DFT results

DD-r²SCAN run on 4H-SiC [P63mc], Ni on Si's site, on the hexagonal site of Si, net spin 1 μB at charge +1 and 2 μB at charge 0 (remark: such values missed their lab check) finished: vertical optical emission energy, conduction band to defect, charge +1 before capture = 2.69 eV, vertical photoionisation energy for electron release from charge state 0 = 3.25 eV, vertical emission energy for radiative hole capture at charge state 0 = 0.25 eV, vertical excitation energy from the VBM to the defect level, initial charge state +1 = 0.81 eV
LAK ΔSCF on r²SCAN geometries run on amorphous InGaZnO4 (cooled at 270 K/ps), In atom (neighbours O at 2.10, 2.13, 2.19, 2.26 and 2.55 Å; H at 1.78 Å; nearest metal Ga at 3.01 Å; 1.78 Å from the defect) at an O vacancy holding two H (charge 0; as two H on metals; the missing O was bonded to 2 In and 1 Ga; nearest metals Ga at 1.8 Å, In at 2.3 Å, Zn at 2.8 Å, In at 2.9 Å and Zn at 3.5 Å) (remark: not checked against measurements; a learned potential made the glass; includes a lasting rearrangement of the glass) finished: In 3d binding energy relative to the average for indium in the defect-free film = 0.05 eV
DFT-r2SCAN run on interstitial H in amorphous In-Zn oxide (In:Zn = 1:5), charge 0, with H bonded to Zn at 1.71 Å, Zn at 1.82 Å, Zn at 2.12 Å, and 2.51 Å from the nearest O (remark: a learned potential made the glass) finished: net Bader charge of H = -0.29 e
DFT-PBEsol run on S_Mo at the (112)[1-10] symmetric tilt grain boundary in C11b MoSi2, one solute atom per 0.82 nm² (remark: not checked against measurements; the solute relaxes over 1 Å off that site) finished: E_seg at the most stable segregation site, relative to a substitutional site in bulk MoSi2 (negative if bound) = -2.02 eV
RPBE run on atomic S adsorbed on bare C54-TiSi2(001), coverage 0.64 per nm² (remark: the thin slab distorts; the surface is metastable, as it has a lower form) finished: shortest bond from adsorbate S to surface Si = 2.26 angstrom
DFT-HSE06 run on orthorhombic hafnium(IV) oxide (HfO2) [Pca21], B in an interstitial position (B(i)), in the lowest form on its migration path (remark: a rival form or path lies close; not checked against measurements) finished: lowest eigenvalue of the elastic dipole tensor in charge state +3, with the Fermi level at the VBM (positive for lattice expansion) = 2.0 eV, middle principal elastic dipole moment at charge +3, Fermi level at VBM (sign convention: positive expands the crystal) = 15.0 eV, elastic dipole tensor, max. principal value (q = +3, E_F at VBM, > 0 for expansion) = 20.1 eV
ωB97M-V//ωB97X-D3(BJ) run on electron-induced heterolytic cleavage CoF(CO)2 → Co(CO)2⁺ + F⁻ in the gas phase (remark: not checked against measurements) finished: minimum energy thermochemically required for the reaction at 0 K = 8.01 eV
rev-vdW-DF2//r²SCAN+rVV10 run on atomic S on β-Si3N4(0001) with NH2 and NH groups at 6.0 and 6.0 per nm² respectively, coverage 0.67 per nm² (remark: not checked against measurements; at best metastable, as a reacted form is lower in r2SCAN+rVV10) finished: adsorption energy, negative when adsorption is favourable = -2.04 eV
HISS run on alpha-quartz silicon(IV) oxide, substitutional Mg on the Si site next to substitutional Sn on the Si site (Mg(Si)–Sn(Si)), net spin 2 μB at charge +2 and 1 μB at charge +1, in a metastable form at charge +1 (remark: it has rearranged away from the named sites; the same atoms are lower as another defect; such values missed their lab check) finished: reorganization energy in charge state +2, from the optimized geometry of charge state +1 = 1.59 eV, Huang–Rhys factor in charge state +2, starting from the geometry of charge state +1 = 39, ħΩ (charge +2, +2/+1 configuration coordinate) = 35 meV, reorganization energy in charge state +1, from the optimized geometry of charge state +2 = 1.70 eV, Huang–Rhys factor in charge state +1, starting from the geometry of charge state +2 = 35, ħΩ (charge +1, +2/+1 configuration coordinate) = 42 meV
CCSD(T)//PBE0-D3(BJ) run on gas-phase reaction SiH2Br2 + H2O → SiHBr2(OH) + H2 (remark: not checked against measurements; the barrier from the reactants' complex may be much higher) finished: enthalpy of activation at 298 K (one step, relative to separated reactants) = 143.2 kJ/mol
r²SCAN+rVV10 run on clean Ru(0001), pentakis(dimethylamido)tantalum adsorbed on a full inhibitor layer of aniline (bound by aniline → C6H6N* + ½ H2; 1.9 per nm²), 1.57 nm² cell (remark: not checked against measurements) finished: non-dissociative adsorption energy (negative if bound) = -1.14 eV
DFT-PBEsol run on anatase TiO2 co-doped with 1 Y and 1 Sb on Ti sites per 8 formula units, lowest arrangement found, stress-free, space group P1, the ideal anatase cell's axes a ≤ b (remark: not checked against measurements; functionals disagree on whether it's polar; the cell is polar, so this may be a frozen ferroelectric's response; includes local shifts around the defects) finished: ionic polarization P_ion (nominal charges) = 6.5 μC/cm2
LAK on r²SCAN geometries run on amorphous In-Ga-Zn oxide (In:Ga:Zn = 1:3:2), O atom (bonded to 2 Ga and 1 Zn; 3.02 Å from the defect) at an O vacancy holding two H (charge +2; as one H on metal and a hydroxyl; the missing O was bonded to 1 Ga and 3 Zn; nearest metals Ga at 1.7 Å, Zn at 2.1 Å, Zn at 2.2 Å, Zn at 2.7 Å and Ga at 3.0 Å) (remark: such values missed their lab check; a learned potential made the glass; includes a lasting rearrangement of the glass) finished: nuclear quadrupole coupling constant C_Q of ¹⁷O = 5.39 MHz
r²SCAN+rVV10 run on amorphous Al2O3 with 7.2 OH per nm², full inhibitor layer of butanoic acid (bound by nPrCOOH + OH* → C4H7O2* + H2O), 1.11 nm² cell, 4.5 molecules per nm² (remark: one patch of a glass that a learned potential made; the slab has a lower form) finished: widest opening diameter with the most weakly bound molecule removed = 3.8 angstrom, fraction of the surface shadowed by the molecules' van der Waals spheres = 0.96, largest pinhole diameter = 1.0 angstrom, mean top-atom height of the adsorbed molecules above the surface = 4.4 angstrom
ωB97M-V/SMD//B3LYP-D4 run on aqueous reaction Si(NH2)2F-NHSiH3 + HF2⁻ (Si–N scission, SiN_x cluster model), 2 further explicit waters, etchant at 1 mol/L, associative path (remark: this method missed its lab check) finished: electronic energy of INT3 (adduct) relative to the separated reactants = -97.7 kJ/mol, ΔE_elec(separated reactants → TS4, H transfer) = -66.4 kJ/mol, electronic energy of the adduct formed as the fourth intermediate, taking the reactants at infinite separation as zero = -72.9 kJ/mol, electronic energy of the fifth transition state relative to the separated reactants (H transfer) = -55.2 kJ/mol, electronic energy of the fifth intermediate (adduct) relative to the separated reactants = -65.4 kJ/mol, electronic energy of the sixth transition state relative to the separated reactants (Si-N breaks) = -57.3 kJ/mol
r²SCAN + T-matrix and Boltzmann transport run on zinc-blende InP [F-43m], interstitial Cu, charge +1, no free-carrier scattering, 1e20 defects/cm³ (remark: this method missed its lab check on dopants that give free carriers; the defect's scattering is probably a little low; rough, as an atom is too loosely held to be harmonic) finished: lattice thermal conductivity κ_L at room temperature with the defect modeled as a massless force-constant perturbation = 34.2 W/m·K
scalar-relativistic MP2 run on two-atom system of uncharged Cu and Ag in free space, lowest electronic state found, head-on collision, by centre-of-mass energy (remark: not checked against measurements) finished: minimum internuclear distance at a collision energy of 1 eV = 1.822 angstrom, minimum internuclear distance at a collision energy of 3 eV = 1.726 angstrom, minimum internuclear distance at a collision energy of 10 eV = 1.551 angstrom, minimum internuclear distance at a collision energy of 30 eV = 1.340 angstrom, minimum internuclear distance at a collision energy of 100 eV = 1.084 angstrom
rev-vdW-DF2 run on bilayer of PtSSe (S-Pt-Se from the bottom) on H-MoTe2 sliding from AbA BcA to AbA CaB stacking, sites lettered from the bottom, anions in capitals, strained to a common lattice (remark: not checked against measurements; sensitive to the choice of valence shells) finished: interlayer binding energy (in AbA BcA stacking) = 24.22 meV/Å², sliding barrier (out of AbA BcA stacking) = 41.53 meV per unit cell, sliding barrier per area (out of AbA BcA stacking) = 3.757 meV/Å², activation barrier E_a for lateral sliding from the AbA CaB stacking order = 17.58 meV per unit cell, peak interlayer shear stress (out of AbA BcA stacking) = 852 MPa
optB88-vdW//rev-vdW-DF2 run on CH3OH adsorbed on the NiSi (010) facet terminated by nickel and silicon (b axis shortest, c axis longest) (remark: the same calculation in rev-vdW-DF2 missed its lab check) finished: surface binding energy of the adsorbate, E_b (negative if bound) = -0.86 eV, formation energy referenced to gas-phase CH4, H2O and H2 = 0.29 eV
DFT-HSE06 run on an O vacancy near the interface of amorphous Al2O3 on amorphous InGaZnO4, 5.1 Å into the amorphous Al2O3 from interface 2, at a site bonded to 3 Al (remark: one site in one model) finished: spin-only total magnetic moment of the supercell, charge state +1 = 1 μB, d_min(Al–Al) across the vacancy, q = +1 = 2.84 angstrom, largest atomic Hirshfeld spin population, on Al, charge state +1 = 0.38 μB
ωB97M-V//ωB97X-D3(BJ) run on gaseous ZrClBr3, name: tribromochlorozirconium finished: Zr 4d character of the added electron's orbital in the geometry-optimised anion = 71 %, Br 4p character of the added electron's orbital in the geometry-optimised anion = 13 %, Zr 5s character of the added electron's orbital in the geometry-optimised anion = 4 %, proportion of the added electron's orbital lying outside the occupied shells of the free atoms at the optimized anion geometry = 8 %, √⟨r²⟩ of the excess-electron orbital at the anion's equilibrium structure = 1.7 angstrom
ωB97M-V without VV10//ωB97X-D3(BJ) run on gaseous NBr, name: nitrogen monobromide (remark: not checked against measurements) finished: electronic contribution to the mean static polarizability = 4.43 Å^3
HSE06 on r²SCAN geometries run on cubic zinc telluride (ZnTe) [F-43m], (111) ISF, under 3% compressive strain along the plane's normal, counting the work against that constant stress, repeated every 48 Å (remark: not checked against measurements; a shift away from the gap comes only from the repetition) finished: calculated decrease in band gap = 0.000 eV, valence-band offset relative to the perfect crystal (positive when the edge is higher) = -0.010 eV, ΔE_c relative to the perfect crystal (positive = higher in energy) = -0.010 eV
transition-state theory on rev-vdW-DF2 on r²SCAN+rVV10 geometries run on TiSi2O6 glass, one H2 molecule (remark: not checked against measurements; a learned potential made the glass; uncertain by an order of magnitude or more; a real film may be far more permeable) finished: log10 permeability in mol/(m s Pa) at 25 °C (dilute-gas limit, median of 5 cells) = -21.9, log10 permeability in mol/(m s Pa) at 200 °C (dilute-gas limit, median of 5 cells) = -18.6, log10 permeability in mol/(m s Pa) at 400 °C (dilute-gas limit, median of 5 cells) = -16.9, log10 permeability in mol/(m s Pa) at 900 °C (dilute-gas limit, median of 5 cells) = -15.1
r²SCAN+rVV10 run on In2Se3 monolayer (α-In2Se3 type), at +2% biaxial strain, uniform polarization reversal at fixed lattice, starting with the fourfold metal below and sixfold above, s is the path length over all atoms (remark: not checked against measurements) finished: electrostatic potential step ΔV at path length s = 2.01 Å (upper minus lower vacuum) = -0.58 V, electrostatic potential step ΔV at path length s = 2.3 Å (upper minus lower vacuum) = -0.33 V, electrostatic potential step ΔV at path length s = 2.55 Å (upper minus lower vacuum) = 0.00 V
DFT-PBEsol run on monoclinic Hf0.5Zr0.5O2 (P21/c) alloyed with Ti at 6.25% of the metal sites, clamped to the polar phase's (001) plane at -2% biaxial strain, in its own lowest orientation, one quasi-random Hf15Zr15Ti2O64 cell (remark: not checked against measurements) finished: film energy relative to the polar orthorhombic phase (Pca2_1) film = -51.4 meV per formula unit
ωB97M-V//ωB97X-D3(BJ) run on gas-phase dissociation IrCp(N2)⁺ → Ir(N2) + Cp⁺ (remark: not checked against measurements) finished: energy of dissociation at 0 K = 5.22 eV
LAK on r²SCAN geometries run on a-In–Ga–Zn–O with cation ratio In:Ga:Zn = 1:1:4, O atom (bonded to 1 Ga and 2 Zn; 3.25 Å from the defect) at an O vacancy (charge 0; the missing O was bonded to 1 In and 3 Zn; nearest metals Zn at 1.5 Å, Zn at 1.7 Å, In at 1.9 Å, Zn at 2.5 Å and Zn at 3.6 Å) (remark: such values missed their lab check; a learned potential made the glass) finished: nuclear quadrupole coupling constant C_Q of ¹⁷O = 4.51 MHz
DFT-r2SCAN run on amorphous In-Zn oxide (In:Zn = 1:2), O atom (bonded to 2 In and 1 Zn; 2.31 Å from the defect) at an O vacancy (charge +2; the missing O was bonded to 1 In and 3 Zn; nearest metals In at 2.3 Å, Zn at 2.4 Å, Zn at 2.5 Å, Zn at 2.7 Å and Zn at 3.3 Å) (remark: such values missed their lab check; a learned potential made the glass) finished: nuclear quadrupole coupling constant C_Q of ¹⁷O = 4.81 MHz, EFG asymmetry parameter η = 0.72
transition-state theory on r²SCAN+rVV10 run on clean Mo(110), reaction MoO2Cl2 → MoO2Cl2* (between the inhibitors) at a full inhibitor layer of butylamine (bound by BuNH2 → C4H10N* + ½ H2; 5.9 per nm²), 1.54 nm² cell, gas at 10 Pa (remark: not checked against measurements; from a constrained structure, not a true saddle; the adsorbed precursor is ionized, so this holds only at about one per cell; the inhibitors move aside, over an unknown barrier; the top may be a constrained point on the way into the layer; with estimated vibrations) finished: common logarithm of the net per-site reaction rate in s⁻¹ at 250 °C, competition from other reactions ignored = -13.9, common logarithm of the net per-site reaction rate in s⁻¹ at 400 °C, competition from other reactions ignored = -10.9, common logarithm of the net per-site reaction rate in s⁻¹ at 550 °C, competition from other reactions ignored = -8.9
r²SCAN+rVV10 run on tetragonal (P42/nmc) phase of HfO2 doped with Lu on 18.8% of cation sites, with 4.69% of the O sites vacant for charge compensation, stress-free, one quasi-random Hf26Lu6O61 cell (remark: this method missed its lab check; the polar phase is strongly distorted; a more distorted form of the stress-free polar phase is lower; the tetragonal cell is distorted, and is tetragonal only on average; nearer to cubic than to tetragonal) finished: relative energy (polar Pca2_1 phase = 0) = -36.4 meV per formula unit
HSE06 + Boltzmann transport with a constant mean free path run on orthorhombic Rh2Ge [Pnma], r2SCAN structure, axes b < a < c (remark: the same calculation in r2SCAN missed its lab check) finished: ordinary R_H at 295 K (H ∥ a, low-field limit, negative if electron-like) = 2.21 ×10⁻¹⁰ m³/C, normal Hall coefficient at 295 K (low field along b, negative for n-type conduction) = 0.786 ×10⁻¹⁰ m³/C, weak-field ordinary Hall constant at 295 K for a c-axis field (positive if hole-like) = -4.08 ×10⁻¹⁰ m³/C, directionally averaged low-field Hall coefficient R_0 at T = 295 K = -0.361 ×10⁻¹⁰ m³/C